Computed values

CaBeC$_2$ [Amm2, orthorhombic]
functional: r2SCAN
net moment: 0.00 μB per atom

ThMg$_4$As$_4$ [P$\bar{3}$m1, trigonal]
functional: r²SCAN+rVV10
net moment: 0.00 μB per atom